DFT results

When the (S_As + Zn_Ga) complex in CuAu-I ordered InGaAs2 (space group P-4m2) (In and Ga in alternate (001) planes (the real alloy is mostly random), charge 0, Cs symmetry) is calculated with PBEsol at r2SCAN's lattice, the bond length r(S–Ga) at the defect centre (64-site cell, one-point Brillouin-zone sampling) is 2.462 Å.